KLiNb2O6 in R3, rhombohedral, biaxially strained by -2% in the (0001) plane; MACE-MPA-0 (machine-learned potential); strain-induced change in total energy 8.297 meV/atom; mean in-plane normal stress in the tension-positive convention -4.373 GPa
ZnSnO3 in R32, -1% biaxial strain in the (0001) plane; PBEsol+D3; strain-induced change in total energy 2.314 meV/atom; mean in-plane normal stress in the tension-positive convention -3.288 GPa
Ba2Ti2Fe2As4O in I4/mmm, tetragonal, +4.5% [001]/[110] shear strain; PET-MAD-S 1.6 (machine-learned potential); strain-induced change in total energy 4.536 meV/atom; shear stress τ 1.642 GPa
Ti2NbN3 in P-3m1, trigonal, biaxially strained by -0.5% in the (0001) plane; PET-OMat-S (machine-learned potential); strain-induced change in total energy 0.584 meV/atom; mean in-plane normal stress in the tension-positive convention -1.903 GPa
Ta3Nb2C5 in Cm, monoclinic, +1.5% strain along the [001] axis, no transverse cell relaxation; SevenNet-l3i5 (machine-learned potential); strain-induced change in total energy 3.595 meV/atom; uniaxial stress (tension positive) 6.435 GPa
SnGeSSe, atomically thin sheet, under an in-plane biaxial strain of +4%; PET-OMAD-S (machine-learned potential); strain-induced change in total energy 19.27 meV/atom; average in-plane stress (tensile positive) 1.582 N/m
GeSi3 in R3m, +3% biaxial strain in the (0001) plane; r2SCAN+rVV10; strain-induced change in total energy 24.37 meV/atom; mean in-plane normal stress in the tension-positive convention 6.021 GPa
NiCu4 in C2/m, monoclinic, biaxially strained by +1% in the (100) plane; PET-MAD-S 1.6 (machine-learned potential); strain-induced change in total energy 1.571 meV/atom; mean in-plane normal stress in the tension-positive convention 2.251 GPa
Mg2ZnO3 in P-3m1, trigonal, -1% uniaxial strain parallel to [0001]; DFT (PBEsol); strain-induced change in total energy 0.952 meV/atom; uniaxial stress (tension positive) -2.939 GPa
wurtzite InP in P63mc, +0.8% uniaxial strain along [1-100]; GFN1-xTB (tight binding); strain-induced change in total energy 0.386 meV/atom; uniaxial stress (tension positive) 0.584 GPa
GeSi3C6 in Cm, monoclinic, (001) in-plane biaxial strain of +2%, no out-of-plane cell relaxation; MACE-MPA-0 (machine-learned potential) (remark: doubtful: this method may have relaxed the cell to another structure than the given one); strain-induced change in total energy 8.084 meV/atom; mean in-plane normal stress in the tension-positive convention 5.942 GPa
Co4Pd in Cmcm, orthorhombic, -3% uniaxial strain parallel to [100]; SevenNet-l3i5 (machine-learned potential); strain-induced change in total energy 4.572 meV/atom; uniaxial stress (tension positive) -4.354 GPa